Computed values

| compound | symmetry | method | remark | ΔE_mix vs. Fm3̄m Fe and Fm3̄m Ni [meV per atom] |
|---|---|---|---|---|
| L12 FeNi3 | Pm-3m | GGA-PBE | doubtful: it includes the strain energy of another functional's geometry | -130.7 |